Simulation summary

At the HISS level, oxygen vacancy (V_O) in amorphous indium hafnium oxide with In:Hf = 5:1 (mean over sites, Fermi level at the conduction band minimum, against ½O<sub>2</sub>) (remark: a learned potential made the glass; not checked against measurements) shows a formation energy of the defect in the +2 charge state of 3.58 eV.
At the optB88-vdW//rev-vdW-DF2 level, CHC(C)NH adsorbed on the Co/Si-terminated CoSi<sub>2</sub>(110) surface (remark: the same calculation in rev-vdW-DF2 missed its lab check) shows an E<sub>form</sub> (ref. CH<sub>4</sub>(g), NH<sub>3</sub>(g), H<sub>2</sub>(g)) of 3.60 eV.